PBEsol predicts that LiGaSi2O6 (C2/c, #15) has an enthalpy of formation of -2.55 eV per atom.

PET-MAD-S 1.6 (machine-learned potential) predicts that Ag3Ge (P6_3/mmc, #194) has an enthalpy of formation of 0.14 eV per atom.